Simulation summary

According to DFT-LDA, SnPO₃F [P2₁/c, monoclinic] (remark: doubtful: it includes the strain energy of another functional's geometry) has an energy of formation of -2.36 eV per atom.